1. rhombohedral KDyS$_{2}$ (R$\bar{3}$m, #166): r2SCAN with the gap of HSE06, with independent particles 193 nm k value of the film 0.76, 193 nm refractive index (RI) of the film 2.42
2. Re2AgB3 (P-3m1): r2SCAN+rVV10, with independent particles 193 nm k value of the film 2.17, 193 nm refractive index (RI) of the film 1.98, absorber thickness for OD = 3 at λ = 193 nm 49 nm